Computed values

Crystal	Space group	Case	Method	Remark	Result	observed
Zn3HgS3Te	Amm2	-	HSE	-	hole mass (harmonic mean over directions) 0.312 m_e	-
HgIn4P4S	R3m	-	DFT-LDA	doubtful: the gap is so narrow that the bands may be inverted	hole mass (harmonic mean over directions) 0.086 m_e	-
monoclinic Li₃PTe₂Se₂	Pc, #7	-	GGA-PBEsol	-	hole mass (harmonic mean over directions) 0.955 m_e; shear modulus (Hill average) 5.73 GPa; Young's modulus (Hill average) 15.85 GPa; highest zone-centre vibration of the computed cell 422.1 cm⁻¹; energy of mixing from Li3PSe4 and Li3PTe4 in the Pmn21 structure 4.372 meV/atom; Poisson's ratio (Hill average) 0.383	-
Rb2In2SeS3	Pm	-	AK13	doubtful	hole mass (harmonic mean over directions) 1.192 m_e	-
monoclinic ZrTeSe₄	C2/m, #12	2D sheet, 2-layer slab	r²SCAN+D3(BJ)	-	hole mass (harmonic mean over directions) 0.225 m_e	-
orthorhombic Al₂InAs₃	Pmn2₁, #31	-	GGA-PBEsol	-	hole mass (harmonic mean over directions) 0.344 m_e; shear modulus (Hill average) 34.77 GPa; Young's modulus (Hill average) 88.76 GPa; Poisson's ratio (Hill average) 0.276; Vickers hardness (empirical estimate) 5.251 GPa	-
orthorhombic ordered Rb₀.₆Li₀.₄I	Immm, #71	-	GGA-PBEsol	-	hole mass (harmonic mean over directions) 0.823 m_e; shear modulus (Hill average) 7.43 GPa; Young's modulus (Hill average) 19.03 GPa; Poisson's ratio (Hill average) 0.280; longitudinal speed of sound in a polycrystal 2.442 km/s	-
ScTaCo2Bi2	Pmn21	-	r²SCAN	doubtful	hole mass (harmonic mean over directions) 0.628 m_e	-
monoclinic Cd₂BeMgTe₄	Cm, #8	-	MS1	-	hole mass (harmonic mean over directions) 0.293 m_e	-
cubic NbFeBa₂O₆	Fm3̄m, #225	-	r²SCAN	not the ground state; doubtful	hole mass (harmonic mean over directions) 0.699 m_e	-
Sn2SiSe2S2	Cm	-	mBJ	doubtful: the cells may differ in a second way, such as a distortion that only some of them made, so their differences needn't come from the stated change	hole mass (harmonic mean over directions) 0.538 m_e	-
trigonal AlAsSiS	P3m1, #156	-	rVV10	-	hole mass (harmonic mean over directions) 0.418 m_e; shear modulus (Hill average) 20.02 GPa; Young's modulus (Hill average) 50.46 GPa; elastic constant C11 120.1 GPa; elastic constant C12 27.99 GPa	-
monoclinic TlHg₂CsTe₂Se₂	C2, #5	-	LAK	doubtful	hole mass (harmonic mean over directions) 1.943 m_e	-
RbK3Na2As2	P3m1	-	HLE16	-	hole mass (harmonic mean over directions) 1.195 m_e	-
tetragonal ordered Al₀.₅Ga₀.₅Ge₂Sb	I4̄, #82	-	r²SCAN	doubtful: the gap is so narrow that the bands may be inverted	hole mass (harmonic mean over directions) 0.048 m_e	-
triclinic ordered CoSeBr₀.₇₅Cl₀.₂₅	P1, #1	-	rVV10	doubtful: it relaxed to a cell whose proportions differ from the given one's by over 8%	hole mass (harmonic mean over directions) 1.690 m_e; shear modulus (Hill average) 19.76 GPa; Young's modulus (Hill average) 50.69 GPa; highest zone-centre vibration of the computed cell 280.7 cm⁻¹; energy of mixing from CoSeBr and CoSeCl in the C2/m structure 1.988 meV/atom; Poisson's ratio (Hill average) 0.283	-
SiC	Cmc21	-	GGA-PBEsol	-	hole mass (harmonic mean over directions) 0.742 m_e	SiC (4H, P63mc): hole mass = 1 m_e (density-of-states)
K5LiSb2	R-3m	-	GGA-PBEsol	doubtful	hole mass (harmonic mean over directions) 1.150 m_e	-
tetragonal HfCs₂Cl₅I	I4mm, #107	-	vdW-DF-cx	-	hole mass (harmonic mean over directions) 0.912 m_e	-
trigonal Ca₂SrN₂	P3̄m1, #164	-	r²SCAN+rVV10	-	hole mass (harmonic mean over directions) 1.450 m_e	-
tetragonal Bi₂Sr₅O₂	P4/mmm, #123	-	MS0	-	hole mass (harmonic mean over directions) 0.203 m_e	-
tetragonal Ga₂SiTe	I4̄2d, #122	-	GLLB-SC	-	hole mass (harmonic mean over directions) 0.178 m_e	-
tetragonal ordered CaMgSi₀.₂₅Ge₀.₇₅	I4mm, #107	-	r²SCAN	doubtful	hole mass (harmonic mean over directions) 0.211 m_e	-
Ga5ScN6	C2/m	-	GGA-PBEsol	-	hole mass (harmonic mean over directions) 0.602 m_e	-